{"compound": "PoS₂Sn₆Te₃", "space_group": "C2/m, no. 12", "method": "PBEsol", "average volume per atom [Å³/atom]": 28.8}